LuSbBr$_{6}$ (No. 5); rVV10; cell volume per atom 33.6 Å³ per atom
TiNbWAl9 (Fmm2); r2SCAN meta-GGA; E$_{form}$ -0.38 eV atom⁻¹
TaRuNiCu (I-4m2); r2SCAN meta-GGA; phonon-limited in-plane resistivity ρ$_{ab}$ at room temperature 23.57 uOhm cm; phonon-limited resistivity along the c axis at room temperature 11.71 uOhm cm; electron-phonon coupling constant λ 0.359; electron mean free path at room temperature 6.601 nm
SnSi5 (P3m1), +1.5% biaxial strain in the (0001) plane; mBEEF; energy difference ΔE with respect to the unstrained lattice 6.672 meV atom⁻¹; direction-averaged in-plane stress σ$_{ip}$ (positive for tension) 2.892 GPa
ordered Hg$_{0.8}$Cd$_{0.2}$S$_{0.2}$Se$_{0.8}$ (No. 44); DFT (PBEsol); lowest zone-centre optic mode frequency (negative when imaginary) 19.02 1/cm
CeFeGe$_{3}$ (cerium iron germanide) (No. 107), -2% [001] uniaxial strain; DFT (PBEsol); energy difference ΔE with respect to the unstrained lattice 3.096 meV atom⁻¹; σ$_{uniaxial}$ (tensile > 0) -2.650 GPa
CuInAl3GaSe8 (R3m); DFT (PBEsol); E$_{form}$ -0.65 eV atom⁻¹
CaNiAgSi$_{2}$ (calcium nickel silver silicide) (No. 119); DFT-LDA; density of electronic states g(E) within roughly 0.2 eV on either side of the Fermi level 0.512 states/eV per atom
In3Ga4P6As (R3m), +1.5% biaxial strain in the (0001) plane; r2SCAN meta-GGA (remark: without LO-TO splitting); highest optical phonon frequency at Γ 375 1/cm
NaAlBiH (P63mc); GW (G0W0@HSE06); calculated smallest valence-to-conduction band gap at the same k-point 1.922 eV
intermetallic Ni$_{3}$In$_{2}$Bi (No. 187); revTPSS (remark: doubtful); density of electronic states g(E) within roughly 0.2 eV on either side of the Fermi level 0.445 states/eV per atom
intermetallic TaVPt$_{2}$Al$_{2}$ (No. 115); DFT (PBEsol) (remark: without LO-TO splitting); highest optical phonon frequency at Γ 340 1/cm